Ni3Pt2Pd3 (R3m)
functional: r2SCAN
average volume per atom: 14 Å3/atom

Sc4CSeS2 (P-1)
functional: r2SCAN
average volume per atom: 17 Å3/atom